Simulation summary

## orthorhombic AgNaLa2Ba2S6 [Amm2]
r2SCAN results
remark: doubtful: the cell and its end members may not have kept one structure
mixing energy relative to BaLaAgS3 and BaLaNaS3 in the Cmcm structure: -0.090 meV atom⁻¹